First-principles data

r²SCAN+rVV10 run on Cs₂HOCl (space group P2₁/m) finished: calculated bandgap energy = 4.20 eV
r²SCAN+rVV10 run on BaBe₂N₂ (101) surface (space group I4/mcm), 4.7 Å film finished: electron affinity χ = 1.00 eV
hybrid DFT (HSE06) run on RuRhPt₂Al₄ (110) surface (space group P4mm), 4.3 Å film (remark: doubtful: it includes the strain energy of another functional's geometry) finished: surface energy per unit area = 1.86 J m⁻²
PBEsol+DMFT run on MnFe₅Ni₆ (space group P4/mmm), platinum-for-nickel substitution (site 2 of 3), 16.7% Pt finished: largest paramagnetic-state d-shell local moment at long times = 2.874 μB, largest unscreened (instantaneous) d-shell local moment = 3.215 μB
DFT (r2SCAN) run on NbMo₂Ir (space group Ama2) finished: average volume per atom = 15.9 A^3/atom
DFT (r2SCAN) run on WMo₈Pt₃ (space group P2/m) finished: unit-cell edge length a = 5.592 Å, lattice parameter b = 3.938 Å, unit cell dimension c = 8.837 Å
hybrid DFT (HSE06) run on In₉SnBi₂ (space group P4/mmm) finished: average DOS within approximately ±0.4 eV of the Fermi level = 0.474 states/eV per atom
r²SCAN+rVV10 run on CsInBr₃ (110) surface (space group Fm-3m), 8.0 Å film finished: surface energy per unit area = 0.17 J m⁻²
DFT-PBEsol run on Mg₂CdZn₂Te₅ (space group P1) finished: unit-cell edge length a = 4.441 Å, lattice parameter b = 4.441 Å, unit cell dimension c = 18.49 Å
r²SCAN+SOC run on Mg₃IrZn₈ (space group P3m1), neutral zinc-on-magnesium antisite (next to 3 Ir, 1 Mg and 12 Zn), 36-atom cell, from the pure elements (remark: doubtful: it includes the strain energy of another functional's geometry) finished: formation enthalpy = 0.90 eV
DFT (r2SCAN) run on Sr2CaCr3Ni3P6 (space group F222) finished: average volume per atom = 16.8 A^3/atom
PET-MAD-S 1.6 (machine-learned potential) run on SrCa₂Ga₂ (space group I4/mmm), tantalum-for-strontium substitution, 1 in 5 finished: substitutional energy = 4.48 eV
hybrid DFT (HSE06) run on In3GaAl4Sb8 (space group Pm), neutral Sb vacancy (site 3 of 8), 32-atom cell, from the pure elements (remark: doubtful: it includes the strain energy of another functional's geometry) finished: formation enthalpy = 2.54 eV
DFT (r2SCAN) run on AgBS2, (001) film, about 9 Å thick (on the ordered crystal's own axes), with Se for the outermost S finished: electron affinity χ = 4.14 eV
AM05 run on Sr2Pt6BP (space group R-3m), neutral P interstitial, 30-atom cell finished: average DOS within approximately ±0.4 eV of the Fermi level = 0.384 states/eV per atom
DFT (LDA) run on La₂ScZn (110) surface (space group P4mm), 7.5 Å film finished: E_vac − EF = 3.19 eV
r²SCAN+rVV10 run on Ga₃Se₂S (space group P3m1), bismuth-for-sulfur substitution (site 2 of 2), 1 in 6 finished: substitutional energy = 2.67 eV
LAK run on Ba₄SrMg₃Si₄ (space group Pm) finished: electron effective mass m* = 0.36 m0
hybrid DFT (HSE06) run on MgLaNi₂Si₂ (space group P-3m1) finished: average DOS within approximately ±0.4 eV of the Fermi level = 0.465 states/eV per atom
r²SCAN+D3(BJ) run on Cd₂HgS₂Se (space group Imm2) finished: calculated largest eigenvalue gap in the neighborhood of the Fermi level = 0.647 eV, calculated HOMO-LUMO energy gap ΔEHL = 0.647 eV
SOGGA run on TaRhAl₂ (110) surface (space group P4/mmm), 12.4 Å film (remark: doubtful) finished: average DOS within approximately ±0.2 eV of the Fermi level = 0.495 states/eV per atom
DFT-PBEsol run on In₂GaAs₂Sb (space group I-4m2), cadmium-for-indium substitution, 1 in 10 finished: substitutional energy = 0.49 eV
r²SCAN+SOC run on YScN₂ (10-10) surface (space group R-3m), 3.8 Å film (remark: doubtful: it includes the strain energy of another functional's geometry) finished: surface energy per unit area = 2.00 J m⁻²
PBEsol+DMFT run on V₃CrRu₄ (space group Im-3m) finished: largest paramagnetic-state d-shell local moment at long times = 2.515 μB, largest unscreened (instantaneous) d-shell local moment = 3.045 μB